compound & symmetry & system & method & E_f [eV atom⁻¹] & measured \\
\hline
CdCaGe2N4 & I-4, #82 & - & HSE & -0.3 & - \\
KNa2S & P-3m1 & - & r²SCAN & -0.8 & - \\
SrPtN & I4/mmm & - & r²SCAN & -0.7 & - \\
Pb2Rh & I4/mmm, #139 & - & r2SCAN+rVV10 & 0.0 & - \\
RhHfSb & P63mc, #186 & - & r²SCAN & -0.8 & - \\
Bi2SeBr & R-3m, #166 & - & r2SCAN+rVV10 & -0.4 & - \\
AlY3Br3 & Pm-3m, #221 & - & r2SCAN+rVV10 & -1.4 & - \\
ZnK2OS & Fmmm, #69 & - & r²SCAN & -1.3 & - \\
CaKBO3 & C2/m, #12 & - & r²SCAN & -2.8 & - \\
GaBr3Cl6 & R-3, #148 & - & rev-vdW-DF2 & -0.5 & - \\
MgNaN & P4/nmm, #129 & - & r2SCAN+rVV10 & -0.5 & - \\
LiNbB4 & Immm & - & GGA-PBE & -0.4 & - \\
Fe2P-type Pt2Ge & P-62m, #189 & - & r²SCAN & -0.4 & - \\
W2O3N2 & P2/c, #13 & - & r²SCAN & -1.4 & - \\
In3La & Pm-3m, #221 & - & r2SCAN+rVV10 & -0.6 & formation enthalpy -0.542 eV/atom (AuCu3 type, 298 K, calorimetry) \\
TaScO3F2 & P21/c, #14 & spin-unpolarized & r²SCAN & -3.6 & - \\
SrRh2B2 & Fddd & - & r²SCAN & -0.6 & - \\
VLaBa2O6 & Cmc21, #36 & - & GGA-PBEsol & -3.0 & - \\
PdCsCl3 & Pm-3m, #221 & spin-unpolarized & r2SCAN+rVV10 & -1.4 & - \\
NaLi3PdH4 & I4mm & - & r²SCAN & -0.4 & - \\
BaPo(BO3)2 & R-3 & - & GGA-PBEsol & -2.2 & - \\
YHBr & R-3m, #166 & - & r2SCAN+rVV10 & -1.5 & - \\
AlV4GeC2 & Pmma, #51 & - & r²SCAN & -0.6 & - \\
RbAsF4 & C2/c, #15 & - & r²SCAN & -2.5 & - \\